Compound  Case  Theory  Shortest nonbonded distance from adsorbate S to surface H [Å]  Largest change in C-H bond length on adsorption [Å]  Largest change in S-H bond length on adsorption [Å]  Largest change in S-C bond length on adsorption [Å]
MeSH adsorbed on Si(100)-(2×1), with one H on each dimer atom  coverage 0.85 per nm², intact  r2SCAN+rVV10  2.90  0.002  -0.001  0.000